First-principles data

## MoZn5 in Cmmm
r²SCAN results
remark: without LO-TO splitting
highest zone-center phonon frequency: 236 cm-1

## SnGe2SiO8 in P2/m
MACE-MPA-0 (machine-learned potential) results
remark: without LO-TO splitting
highest zone-center phonon frequency: 807 cm-1

## HfIr in P4/mmm, no. 123
HSE06 results
remark: without LO-TO splitting
highest zone-center phonon frequency: 136 cm-1

## CdCuO2 in I-42d, no. 122
PBEsol results
remark: without LO-TO splitting
highest zone-center phonon frequency: 455 cm-1

## beta-bismuth tetratitanate, +1% uniaxial strain along [010], other dimensions held
r²SCAN results
remark: without LO-TO splitting
highest zone-center phonon frequency: 890 cm-1

## MgTiCuZn in F-43m, no. 216
r²SCAN results
remark: without LO-TO splitting
highest zone-center phonon frequency: 294 cm-1

## ordered Ga0.5Al0.5P0.5Sb0.5 in Pmc2_1, no. 26, on the lattice of GaAlAsSb
HSE06 results
remark: without LO-TO splitting
highest zone-center phonon frequency: 401 cm-1

## Sb3GaAlN5 in R3m, no. 160
r²SCAN results
remark: without LO-TO splitting
highest zone-center phonon frequency: 704 cm-1

## VZn3 in P6_3/mmc, no. 194
PBEsol results
remark: without LO-TO splitting
highest zone-center phonon frequency: 288 cm-1

## FePt2Hg in P4/mmm, no. 123
SOGGA results
remark: without LO-TO splitting
highest zone-center phonon frequency: 266 cm-1

## CsRb2NbSe3Te in Cm, no. 8, +1% uniaxial strain along [010]
PET-OMat-S (machine-learned potential) results
remark: without LO-TO splitting
highest zone-center phonon frequency: 309 cm-1

## ordered Ta1.5Nb0.5W3Co in Immm, no. 71
PET-OMat-S (machine-learned potential) results
remark: without LO-TO splitting
highest zone-center phonon frequency: 245 cm-1